Simulation summary

amorphous HfO2 with a surface fluorine density of 6.7 nm⁻², surface Hf atom (bonded to 5 O and F, and to F of the adsorbate; 3.4 Å below the adsorbate-free surface's top heavy atom) beside intact adsorbed CHF3, surface coverage 0.84 nm⁻² / r2SCAN ΔSCF on r2SCAN+rVV10 geometries (remark: its lab check passed, but had no case like this; one small patch, and a learned potential made the glass; the surface is metastable, as it has a lower form; its calibration, in a metal, may not carry over; less sure for a transition metal in a compound) / Hf 4f7/2 binding energy (referenced to the vacuum level of the adsorbate-free surface, calibrated to one measured line): 22.64 eV